Calculated properties

At the DFT-PBEsol level, the (010) surface of Ga3Al2AsSb4 (Cm) (8.6 Å film) shows an E_surf of 0.59 J/m².

At the PET-OMat-S (machine-learned potential) level, the (11-20) facet of TaW2N3 (P-6m2) (5.8 Å film) shows an E_surf of 1.83 J/m².

According to SevenNet-0 (machine-learned potential), the (010) facet of Li4AlTaO6 (Amm2) (15.5 Å film) has an E_surf of 0.47 J/m².

At the DFT-PBEsol level, the (11-20) facet of NbSiC2 (R3m) (6.4 Å film) shows an E_surf of 1.94 J/m².

According to DFT (r2SCAN), the (110) facet of zircon-type yttrium orthoarsenate (7.5 Å film) has an E_surf of 1.00 J/m².

According to DFT-PBE, the (0001) facet of hcp ruthenium metal (P6_3/mmc) (12.7 Å film) has an E_surf of 2.58 J/m².

At the EAM (force field) level, the (001) facet of WMo2 (Cmcm) (6.7 Å film) shows an E_surf of 2.32 J/m².

At the MACE-MPA-0 (machine-learned potential) level, the (10-10) facet of CoCu (P-3m1) (4.4 Å film) shows an E_surf of 1.78 J/m².

At the DFT-PBEsol level, the (111) facet of cuprite (dicopper oxide) (7.3 Å film) shows an E_surf of 0.92 J/m².

At the DFT-PBE level, the (11-20) facet of ferroelectric LN (R3c) (10.3 Å film) (remark: doubtful: it includes the strain energy of another functional's geometry) shows an E_surf of 0.93 J/m².

At the MACE-MPA-0 (machine-learned potential) level, the (100) facet of Al3As2Sb (Imm2) (8.3 Å film) shows an E_surf of 0.57 J/m².

According to PW91, the (001) facet of ZrPtSi (Pnma) (7.6 Å film) (remark: doubtful: it includes the strain energy of another functional's geometry) has an E_surf of 2.36 J/m².